- interface between La<sub>0.8</sub>Si<sub>0.2</sub>O<sub>0.97</sub>N<sub>0.42</sub> and 4H-SiC: r²SCAN (remark: a learned potential made the glass) insulator density 5.677 g cm⁻³, relative permittivity of the insulating film at optical frequencies 4.624
- copper aluminum diselenide (110) (I-42d)/copper indium sulfide (110) (I-42d), coincidence cell 2: r²SCAN+rVV10 with dielectric-dependent hybrid r²SCAN band edges (remark: this method missed its lab check) conduction band step from CuInS<sub>2</sub> to CuAlSe<sub>2</sub> 1.27 eV